Calculated properties

## Cu(111) (clean surface), bis(ethylcyclopentadienyl)ruthenium adsorbed on a full inhibitor layer of CF3COOH (bound by CF3COOH → C2O2F3* + ½ H2; 6.1 per nm²), less one molecule per cell,, 1.48 nm² cell
r²SCAN+rVV10 results
remark: the adsorbed precursor is ionized, so this holds only at about one per cell
shortest hydrogen–copper distance, from the molecule to the surface: 2.39 Å
z(Ru, precursor) − z(top heavy atom, undisturbed layer): 2.7 Å
net Bader charge of the adsorbed molecule: 0.43 e